formula, case, method, VBM-referenced binding energy (BE) [eV]
alpha-cristobalite silica, O 1s core level, DFT-HSE06, 528.10